Computed values

r²SCAN predicts that Zn at the Σ9 (221)[1-10] symmetric tilt grain boundary in fcc Rh (substituting on the most open Rh site, one solute atom per 0.87 nm²) (remark: this method missed its lab check) has a segregation energy from a substitutional site in bulk Rh (negative if bound) of -0.06 eV.